r2SCAN+U gives the sodium nickel indium fluoride NaNi2InF8 in C2/m, #12 a ρ of 4.33 g/cm3 and a decomposition energy (negative if stable) of 71 meV per atom.